Calculated properties

[Ge(C4H5O5)(OH)3] (solvent: water), tetrahedral, singlet, ligand bound by 1 alcohol O, protonated at carboxyl O ×2; ligand, in any protonation state: L-malate by ωB97M-V/SMD//B3LYP-D4 with no outer waters => HOMO energy -10.864 eV, lowest unoccupied molecular orbital (LUMO) energy (state may be diffuse) 0.632 eV, gas-to-solution transfer energy (continuum solvent model) -135.5 kJ/mol, molecular dipole moment 13.38 D
aqueous-phase [Hg(C3H2O4)(OH)(H2O)]−, T-shaped, singlet, ligand bound by 1 carboxyl O; ligand, in any protonation state: malonate by ωB97M-V/SMD//B3LYP-D4 with no outer waters => HOMO energy -9.694 eV, lowest unoccupied molecular orbital (LUMO) energy (state may be diffuse) 0.322 eV, gas-to-solution transfer energy (continuum solvent model) -301.4 kJ/mol, dipole moment (origin at the center of mass) 18.11 D
aqueous [VF(OH)3(H2O)]⁻, trigonal bipyramidal, triplet by ωB97M-V/SMD//B3LYP-D4 with no outer waters => HOMO energy -8.067 eV, lowest unoccupied molecular orbital (LUMO) energy (state may be diffuse) 0.784 eV, gas-to-solution transfer energy (continuum solvent model) -323.2 kJ/mol, dipole moment (origin at the center of mass) 4.64 D